Computed values

At the LDA level, Hf2SnGeO8 in Immm, No. 71 shows a ρ of 8.247 g cm⁻³, a nearest-neighbor distance averaged over all atoms of 1.958 Å, a unit-cell parameter a of 6.204 Å, a unit-cell edge length b of 6.604 Å, a unit cell dimension c of 6.647 Å and an average distance from Ge to its 6 nearest neighbors of 1.921 Å.
At the LDA level, the (010) surface of Ni2GeSi in P21/m (5.0 Å film) shows a calculated bandgap energy of 0.00 eV.
According to r2SCAN+D3(BJ), Sn3GeS8 in P2/m, No. 10 has an average interlayer spacing of 5.934 Å.
According to LDA, a film, in (111) orientation, of NiSi2 (roughly 9 Å in thickness, outermost Si sites occupied by Pt) has an electronic DOS in a window of about ±0.2 eV centered on the Fermi energy of 0.439 states/eV per atom.
According to GGA-PBEsol, the (111) surface of vacancy-ordered double perovskite Rb2SnBr6 (slab thickness = 6.1 Å) has an ionization energy of 6.38 eV.
According to optB88-vdW, Sb substituting for Cu in CuSnO2 in P4mm (1 in 8) (remark: doubtful: it includes the strain energy of another functional's geometry) has a ΔE_sub of -1.59 eV.
According to GGA-PBE, the (11-20) surface of MgZnSSe in P3m1, No. 156 (slab thickness = 6.0 Å) has an electron affinity of 3.42 eV.
At the r²SCAN level, a film, in (001) orientation, of PdAu (thickness ≈ 12 Å, indexed as {111} in the underlying cubic cell) (remark: doubtful) shows an electronic DOS in a window of about ±0.2 eV centered on the Fermi energy of 0.678 states/eV per atom.
According to HSE06@PBE, a two-dimensional (2D) nanosheet of Hf2ZrS6 in R-3, No. 148 (1L) has a calculated lowest direct bandgap of 2.774 eV.
According to GGA-PBEsol, Ni substituting for In in InGaTe2 in R-3m (1 in 7) has a unit-cell parameter a of 4.182 Å, a unit cell dimension c of 20.40 Å, an average distance from the dopant site to its 6 nearest neighbors of 2.713 Å and a change in average atomic volume of -3.284 %.
At the rSCAN level, a neutral vacant Hf site (site 1 of 2) in Hf3ZrO8 in Pmm2, No. 25 (vs. pure elements, 24 atoms/cell) (remark: doubtful: it includes the strain energy of another functional's geometry) shows a formation energy E_f of 16.97 eV.
At the MACE-MPA-0 (machine-learned potential) level, a neutral vacant Cu site in CuGaS2 in R-3m, No. 166 (vs. pure elements, 28 atoms/cell) shows a formation energy E_f of -0.54 eV.
At the LDA level, RhCu in P-6m2, No. 187 shows a magnetization M of 0.06 μB per atom.
According to GGA-PBE, a film, in (110) orientation, of Pd (roughly 8 Å in thickness, outermost Pd sites occupied by Ag) has an electronic DOS in a window of about ±0.2 eV centered on the Fermi energy of 1.278 states/eV per atom.
According to GGA-PBE, W substituting for Nb in Nb2N in P-3m1 (1 in 18) has a unit-cell parameter a of 3.131 Å, a unit cell dimension c of 4.832 Å, an average distance from the dopant site to its 3 nearest neighbors of 2.169 Å and a change in average atomic volume of -0.595 %.
At the LDA level, Sn2SiGeO8 in P1 shows a mean atomic volume of 17.0 Å³/atom.
At the PBE0@PBE level, the (11-20) surface of BaMgC2O6 in R-3m, No. 166 (slab thickness = 5.0 Å) shows an electron affinity of 1.73 eV.
At the GGA-PBE level, a neutral vacant Cr site (site 1 of 2) in WCr3O8 in Cmmm, No. 65 (calculated in a cell of 24 atoms) (remark: doubtful: the average over energy may be far from the value at the Fermi level itself, and can even change the other way) shows a DOS spin polarization near EF of 90.65 %.
At the BLYP level, W2MoSi6 in Fmmm, No. 69 shows an electronic DOS in a window of about ±0.2 eV centered on the Fermi energy of 0.076 states/eV per atom.
In experiments on the (110) surface of InSb (F-43m), the electron affinity is 4.59 eV (single crystal, (110) face, photoelectric threshold minus gap). At the GGA-PBE level, the (110) surface of zinc-blende InSb in F-43m (7.0 Å film) shows an electron affinity of 4.26 eV.
According to non-SCC DFTB (tight binding), Si2CN4 in Aea2 has a mean atomic volume of 11.8 Å³/atom.
At the r²SCAN level, L10 IrV in P4/mmm, No. 123 shows an electronic DOS in a window of about ±0.2 eV centered on the Fermi energy of 1.014 states/eV per atom and a ⟨vF⟩ of 4.704 10⁵ m/s.
According to PBEsol+D3(BJ), the (100) surface of GeSiO4 in C2/m, No. 12 (slab thickness = 4.4 Å) has a calculated bandgap energy of 0.00 eV.
At the GGA-PBEsol level, Ti substituting for Sc in ScNi2 in Fd-3m (1 in 8) shows a ΔE_sub of 0.61 eV.
According to SCAN, substitutional Nb on the Ta site in AlB2-type TaB2 in P6/mmm, No. 191 (doped with 25% niobium) has an electronic DOS in a window of about ±0.4 eV centered on the Fermi energy of 0.311 states/eV per atom.
At the GGA-PBE level, BaCuCoAs2 in I-4m2, No. 119 shows a unit-cell parameter a of 4.130 Å, a unit cell dimension c of 12.20 Å, a ρ of 6.535 g cm⁻³, a nearest-neighbor distance averaged over all atoms of 2.610 Å and a minimum atomic pair distance r_min of 2.401 Å.
At the GGA-PBEsol level, the (110) surface of NbP in I4_1md, No. 109 (slab thickness = 4.7 Å) shows a surface energy per unit area of 2.30 J m⁻².
According to r2SCAN+D3(BJ), MgSnO3 in R32, No. 155 has an electron band mass of 0.29 mₑ.
At the GGA-PBEsol level, the (001) surface of cuprostibite (Cu2Sb) (slab thickness = 18.5 Å) shows an electronic DOS in a window of about ±0.2 eV centered on the Fermi energy of 0.338 states/eV per atom.
According to GGA-PBE, the (10-10) surface of FeBC in P63mc (7.1 Å film) has a magnetization M of 0.84 μB per atom.
According to HSE06@PBE, a two-dimensional (2D) nanosheet of ZrMo2O8 in P-3m1, No. 164 (1L) has a calculated lowest direct bandgap of 5.180 eV.
At the GGA-PBEsol level, the (11-20) surface of HfTa in R-3m (10.6 Å film) shows an electronic DOS in a window of about ±0.2 eV centered on the Fermi energy of 1.398 states/eV per atom.